[rev-vdW-DF2] PtSSe (C2/m, No. 12): calculated band-gap energy = 0.53 eV
[r2SCAN+D3(BJ)] MgZn3Se2Te2 (P3m1): calculated minimum direct energy gap = 1.329 eV
[HSE06] AlBP2 (P3m1) (remark: without LO-TO splitting): highest phonon wavenumber at q = 0 (without LO–TO splitting) = 753 cm⁻¹
[HSE06+D3] bcc SeF6 (Im-3m) (remark: doubtful: two programs disagree under rev-vdW-DF2): average volume per atom = 15.7 Å³/atom